| compound | case | functional | remark | result |
|---|---|---|---|---|
| otherwise H-covered Si(110) | band of the Si-H stretch of SiH bonded to three Si (2 modes per cell) beside the reacting site before the step BH3(g) → BH2* + H* (at two bonded surface atoms (bare Si and bare Si)), 1.3 nm² cell | rev-vdW-DF2 | not checked against measurements | infrared band strength per cell for out-of-plane polarisation 20 km/mol |
| α-cristobalite SiO2(101) with 4.9 single silanols per nm² | band of the antisymmetric C-H stretch of CH3 bonded to In (4 modes per cell) at the reacting site after the step Hf-O-H* + InMe3 → Hf-O-InMe2* + CH4 (earlier: HfCl4 binds at O-H and loses Cl as HCl, then H2O replaces the grafted group's Cl with OH, releasing HCl (three times)), 1.6 nm² cell | PBEsol | not checked against measurements; noisy force constants; the product may have lower forms; rough, from few k-points | IIR per cell (in-plane, x + y) 13 km/mol |
| NH2/NH-terminated β-Si3N4(0001) (6.0 NH2 nm⁻², 6.0 NH nm⁻²) | band of the antisymmetric Si-N stretch of N bonded to two C and Si (mixed with the symmetric N-C stretch of CH3 bonded to N; one mode per cell) at the reacting site after the step N-H* + SiMe2(NMe2)2 → N-SiMe(NMe2)2* + CH4, 1.5 nm² surface cell | PBEsol | not checked against measurements; the product may have lower forms | infrared band strength per cell for out-of-plane polarisation 0.1 km/mol |
| bare Mo(110) | band of the in-plane vibration of H bonded to three Mo (mixed with the up-and-down vibration of H bonded to three Mo; the lower in wavenumber of 2 such; one mode per cell) at the reacting site before the step Et* + H* → C2H6 (earlier: C2H6 dissociates at a bond to H), 1.1 nm² cell | rev-vdW-DF2 | not checked against measurements | infrared band strength per cell for out-of-plane polarisation 0.5 km/mol |
| OH-terminated amorphous InGaZnO4 (6.9 OH nm⁻²) | band of the wag of SiH2 bonded to two O (mixed with the antisymmetric Si-O stretch of O bonded to Ga and Si; one mode per cell) at the reacting site after the step O-H* + O-SiH3* → (O)2SiH2* + H2 (earlier: SiH3(NiPr2) binds at O-H and loses NiPr2 as HNiPr2), 1.2 nm² surface cell | rev-vdW-DF2 | not checked against measurements; one small patch, and a learned potential made the glass; the product may have lower forms | infrared band strength per cell for out-of-plane polarisation 0.2 km/mol |
| hydroxylated m-HfO2(-111) (2.3 terminal OH and 2.3 μ-OH per nm²) | band of the O-H stretch of hydrogen-bonded OH bonded to two Hf (one mode per cell) at the reacting site before the step O-H* + InMe3 → O-InMe2* + CH4, 1.3 nm² surface cell | rev-vdW-DF2 | not checked against measurements | infrared band strength per cell for out-of-plane polarisation 38 km/mol |
| bare (0001)-oriented Ru | band of the C-H stretch of CH bonded to two C (one mode per cell) at the reacting site before the step C5H5* + H* → CpH (earlier: CpH dissociates at a bond to H), 1.0 nm² surface cell | PBEsol | not checked against measurements | infrared band strength per cell for out-of-plane polarisation 0.9 km/mol |
| bare (111)-oriented Rh | band of the symmetric Rh-Si stretch of SiH bonded to three Rh (one mode per cell) at the reacting site before the step SiH3* → SiH2* + H* (earlier: SiH4 dissociates at its bond to H), 1.0 nm² surface cell | rev-vdW-DF2 | not checked against measurements; two H had left the Si atom beforehand, which the equation doesn't show | infrared band strength per cell for out-of-plane polarisation 3.9 km/mol |
| bare La2O3(0001) in its hexagonal phase | band of the umbrella of CH3 bonded to N (mixed with the antisymmetric deformation of CH3 bonded to N; 2 modes per cell) at the reacting site after the step SiMe3(NMe2) → SiMe3* + NMe2*, 1.2 nm² surface cell | PBEsol | not checked against measurements; the product may have lower forms | infrared band strength per cell for out-of-plane polarisation 0.3 km/mol |
| hydroxylated α-Al2O3(0001) surface with 15.3 bridging OH groups per nm² | band of the bend of OH bonded to two Al (mixed with the Al-O stretch of OH bonded to two Al; the 3rd highest in wavenumber of 4 such; 2 modes per cell) at the reacting site after the step O-H* + Hf(MeCp)2Me(OMe) → O-Hf(MeCp)2(OMe)* + CH4, 1.4 nm² surface cell | rev-vdW-DF2 | not checked against measurements; the product may have lower forms; less sure, as it couples to atoms that were held | infrared band strength per cell for out-of-plane polarisation 2.4 km/mol |